Task: estimate the r2SCAN+U+rVV10 result for Mn4NBr5 (space group P1).
Answer: theoretical density 4.22 g/cc and energy above the lowest-energy combination of other phases 119 meV atom⁻¹

Task: estimate the r²SCAN result for La₄Cu₃RuO₁₂ (space group P1̄).
Answer: theoretical density 7.12 g/cc, energy above the lowest-energy combination of other phases 9 meV atom⁻¹, cohesive energy 5.74 eV/atom and electronic density of states at the Fermi level N(E_F) 0.08 per eV per atom

Task: estimate the r²SCAN result for K2Mo3S13 (space group Cm).
Answer: theoretical density 2.76 g/cc, energy above the lowest-energy combination of other phases 70 meV atom⁻¹ and cohesive energy 3.86 eV/atom

Q: What does r2SCAN+rVV10 give for Ag₂GeTe₃ (space group Cmc2₁)?
A: The theoretical density is 6.04 g/cc, the energy above the lowest-energy combination of other phases is 19 meV atom⁻¹ and the cohesive energy is 3.03 eV/atom.

Task: estimate the r2SCAN+rVV10 result for Cu4WSe5 (space group I-4).
Answer: theoretical density 6.38 g/cc, energy above the lowest-energy combination of other phases 83 meV atom⁻¹ and cohesive energy 4.07 eV/atom

Task: estimate the r²SCAN result for Er2Re3Si3 (space group I4/m).
Answer: theoretical density 12.40 g/cc, energy above the lowest-energy combination of other phases 276 meV atom⁻¹ and electronic density of states at the Fermi level N(E_F) 0.62 per eV per atom

Q: What does r2SCAN+U give for potassium manganate (K₂MnO₄) (space group Fd3̄m)?
A: The theoretical density is 2.90 g/cc.
In the lab, K2MnO4 (Pnma) shows a density of 2.8 g/cm³ (296 K).

Q: What does GGA-PBE give for Ca₅Pd₂N₆ (space group I4/mmm)?
A: The theoretical density is 4.12 g/cc, the energy above the lowest-energy combination of other phases is 112 meV atom⁻¹, the cohesive energy is 4.22 eV/atom and the electronic density of states at the Fermi level N(E_F) is 0.61 per eV per atom.

Q: What does r2SCAN+rVV10 give for ordered KMg₀.₅Cd₁.₅Bi₂ (space group P4̄m2)?
A: The theoretical density is 6.71 g/cc, the energy above the lowest-energy combination of other phases is 19 meV atom⁻¹, the cohesive energy is 2.08 eV/atom and the electronic density of states at the Fermi level N(E_F) is 0.42 per eV per atom.

Task: estimate the r2SCAN+U result for Sr4NiRe2O12 (space group R-3m).
Answer: theoretical density 6.85 g/cc

Task: estimate the r2SCAN+U result for LiCuFe2F8 (space group P-1).
Answer: theoretical density 4.08 g/cc and energy above the lowest-energy combination of other phases 19 meV atom⁻¹

Task: estimate the r²SCAN result for Sr2Mn2SbAs3 (space group Imm2).
Answer: theoretical density 5.34 g/cc, energy above the lowest-energy combination of other phases -10 meV atom⁻¹ and cohesive energy 3.57 eV/atom